First-principles data

We ran HSE12s on the (11-20) BiCdKCl₆ surface (P312) (6.9 Å thick) and found that its calculated bandgap is 4.86 eV. When Ca₂Ge₃O₈ (C2/m) is calculated with rigid-ion Morse (force field) (remark: without LO-TO splitting), the highest-frequency Γ mode without LO–TO splitting is 877 cm^-1.